Within LAK on r²SCAN geometries, an O atom (bonded to 1 In, 1 Ga and 1 Zn; 3.85 Å from the defect) at interstitial H (charge -1; as a hydroxyl; nearest metals Zn at 2.3 Å, In at 2.4 Å, Zn at 2.4 Å, Zn at 2.5 Å and Zn at 2.8 Å) in InGaZnO4 in the amorphous phase (remark: such values missed their lab check; a learned potential made the glass; it may ionize in a larger cell; metals trap two of the electrons, and in HSE06 such forms are almost never as stable as charge +1; includes a lasting rearrangement of the glass) is found to have a quadrupole coupling C_Q of ¹⁷O of 4.51 MHz. a rutile cell of 8 TiO2 formula units in which hafnium replaces 1 of the titanium atoms ((110) film coherently strained to SnO2, space group Cm, axes of the ideal rutile cell with a ≤ b) was studied in r²SCAN+rVV10 (remark: not checked against measurements; functionals give different space groups; for one orientation of the dopants; undoped rutile TiO2 comes out much too soft; includes local shifts around the defects), where its mean polar displacement of Ti along a equals 0.022 Å, its mean polar displacement of Ti along b equals 0.022 Å and its mean polar displacement of Ti along c equals 0.128 Å.